With PBEsol, we obtain for hexagonal WN₂ in P6₃/mmc, No. 194 a lowest zone-centre optic mode frequency (negative when imaginary) of 122.6 cm⁻¹.